First-principles data

Sr3Cd2Sb2F4 [I4/mmm], F vacancy; the study of a defect (r2SCAN+rVV10, against HSE06's band edges); E_form (mid-gap Fermi level, growth conditions favoring the defect): 1.28 eV